Calculated properties

rutile SnO2 (P42/mnm), Mn on Sn's site, charge +1, spin 2, about C2v symmetry, nucleus: Sn with 6 O at 2.05 to 2.11 Å, 3.59 Å from the atom with the most spin, mean of 2 alike by DD-PBE0 on HSE06 geometries (remark: the isotropic part lacks core polarization) -> isotropic ¹¹⁹Sn hyperfine coupling constant A_iso -15.4 MHz, anisotropic ¹¹⁹Sn hyperfine coupling constant b (A∥ = a + 2b) -0.97 MHz